Simulation summary

RPBE//rev-vdW-DF2 gives the splitting of surface-bound (CH3)2NNH2 into surface-bound CH3N(CH2)NH2 and H on the ruthenium (0001) surface already carrying 1.9 ethylcyclopentadienyl ligands per square nanometer (simulation cell of 1.59 nm² in the surface plane) (remark: the reactant is unbound in this method, so this means little) an activation energy from the adsorbed reactant of 1.05 eV.
RPBE//rev-vdW-DF2 predicts that SiHCH3* ⟶ SiCH3* + H* at the Si-terminated (011) facet of PtSi (lattice constants b < a < c) has an activation energy from the adsorbed reactant of 0.49 eV.
r²SCAN+rVV10//rev-vdW-DF2 predicts that bond cleavage in Mo(CO)4* yielding Mo(CO)3* and CO* on a hexagonal MoSi2(10-11) surface terminated by Si atoms (remark: the same calculation in rev-vdW-DF2 missed its lab check) has an activation energy from the adsorbed reactant of 0.47 eV.
rev-vdW-DF2 gives the surface reaction SiIN(C(CH3)(NCH3))(CH3)(ads) → Me-amd(ads) + SiI(ads) on RhSi(011) (MnP structure, Si termination, b < a < c) (Me-amd: N,N'-dimethylacetamidinate) (remark: this method missed its lab check) an activation energy from the adsorbed reactant of 0.64 eV.